Co₂Ir₃ (R3̄m), (101̄1)-oriented surface, 4.6 Å film by GGA-PBEsol -> spin polarisation near the Fermi level -18.95 %, largest spin moment on one atom 1.815 μB